crystal; symmetry; functional; result; measured
Pt7Sn; Fm-3m; r²SCAN; "platinum 5d occupation number per atom 9.0; centre of gravity of the occupied Pt 5d states with respect to the Fermi energy -3.35 eV; tin 5s occupation number per atom 1.4; centre of gravity of the occupied Sn 5s states with respect to the Fermi energy -8.11 eV; tin 5p occupation number per atom 2.5; centre of gravity of the occupied Sn 5p states with respect to the Fermi energy -5.48 eV"; -
InAsS4; I-4; r²SCAN+rVV10; "bulk/shear modulus ratio 1.92; longitudinal wave velocity 3.37 km s⁻¹; transverse speed of sound 1.87 km s⁻¹; average elastic wave velocity v_m 2.08 km s⁻¹; Debye characteristic temperature 211 K; theoretical minimum κ_L 0.46 W/(m·K)"; -
Mo₅Re₂₄; I4̄3m, no. 217; r²SCAN; formation enthalpy -0.03 eV atom⁻¹; -
BaAgCuBr5; C2/c; r²SCAN+U+rVV10; density of states at the Fermi level 0.36 per eV per atom; -
rock-salt strontium polonide; -; r²SCAN+rVV10; closest Sr–Po contact distance 3.41 Å; -
SmCuPb; P63/mmc; r²SCAN; "closest Cu–Pb contact distance 2.64 Å; closest Sm–Cu contact distance 3.28 Å"; -
ScAu₄Zn₂Al; R3̄m, no. 166; r²SCAN; resistivity × MFP, worst axis 11.1 ×10⁻¹⁶ Ω m²; -
Ca₂FeAl₂HSi₄BO₁₆; P1̄, no. 2; r²SCAN+U; bulk modulus B 123 GPa; -
Rb₂BiCu₃F₁₂; C2/m, no. 12; r²SCAN+U; magnetic moment per atom 0.00 μB/atom; -
BiRhSe; P213; r²SCAN; "hull distance 0.0 meV/atom; E_coh per atom 3.89 eV atom⁻¹; mass per unit volume 10.19 g cm⁻³; DFT+SOC formation energy -0.440 eV atom⁻¹"; density 10.47 g/cm³ (pyrite type, 298 K, ordered, X-ray density)
PdAgAu₆; Amm2, no. 38; r²SCAN; ⟨ε_2^inter⟩ (800–2500 nm) 13; -
Cu₄AgZn₂; Immm, no. 71; r²SCAN; "volume-normalised absorption cross-section of a small spherical particle in water over 400–700 nm 23 μm²/μm³; volume-normalised absorption cross-section of a small spherical particle in water over 700–1350 nm 1.8 μm²/μm³"; -
RaBi₂O₄; C2/m, no. 12; r²SCAN+rVV10; "hull distance 0.0 meV/atom; E_coh per atom 4.41 eV atom⁻¹; mass per unit volume 8.58 g cm⁻³; DFT+SOC formation energy -1.716 eV atom⁻¹"; -
Co2Ni6Pt; C2/m; r²SCAN; "closest Co–Ni contact distance 2.43 Å; shortest Ni–Ni distance 2.44 Å; closest Ni–Pt contact distance 2.52 Å"; -
FeGeF₄; Pmn2₁, no. 31; r²SCAN+U; "electron density-of-states effective mass 1.2 m0; effective density of states in the conduction band at room temperature 3.2e+19 cm⁻³; spacing of the two lowest conduction bands in the spin channel of the CBM 0.26 eV; m_h 32 m0; DOS effective mass m*_DOS (holes) 16 m0; valence band effective density of states N_v at room temperature 1.5e+21 cm⁻³"; -
Zn5Al; Amm2; r²SCAN; "volume-normalised absorption cross-section of a small spherical particle in water over 400–700 nm 4.1 μm²/μm³; volume-normalised absorption cross-section of a small spherical particle in water over 700–1350 nm 2.1 μm²/μm³"; -